Computed values

KIn4 in I4/mmm / BEEF-vdW / mean atomic volume 33.5 Å3/atom
YZrP2 in P4/mmm / MACE-MPA-0 (machine-learned potential) / B0 110 GPa
ordered In0.5Ga0.5P0.75As0.25 in R3m / GFN1-xTB (tight binding) (remark: without LO-TO splitting) / highest Γ-point phonon frequency 359 cm⁻¹
In2BaCl2Br2 in C2/m / rVV10 / E_form -1.63 eV atom⁻¹